{"compound": "monoclinic HfO2", "space_group": "P21/c", "system": "La on Hf's site next to interstitial H, net spin 1 μB at charge -1 and 0 μB at charge -2, in a metastable form at charge -1", "method": "r2SCAN + one-dimensional multiphonon theory with HSE06 coupling", "remark": "one charge is never the lowest (negative U); the host also self-traps holes; from an extrapolated curve; other routes probably dominate; near or past the s-wave limit, so it only shows fast capture; depends on where the coupling is taken; such values missed their lab check badly, and real capture can be far faster", "direct NMP hole capture cross section, 300 K, charge state -2 [cm²]": 8.1e-14}